| Formula | System | Method | Remark | Adsorption energy (negative if bound) [eV] |
|---|---|---|---|---|
| SiH2Cl2 adsorbed on zinc-blende ZnS(110), with one H2S for each top Zn, a third of them split into SH and H | coverage 0.82 per nm², intact | rev-vdW-DF2//r2SCAN+rVV10 | not checked against measurements | -0.38 |